DFT results

When a vanadium-on-La substitution in hexagonal La₂O₃ (space group P-3m1) (charge q = 0, electron spin 1, symmetry ≈ C_3v) is calculated with hybrid DFT (HSE06), the combined contribution of all lanthanum atoms to the net spin magnetisation is 0.01 electrons, the combined contribution of all oxygen atoms to the net spin magnetisation is 0.12 electrons and the combined contribution of all vanadium atoms to the net spin magnetisation is 1.86 electrons.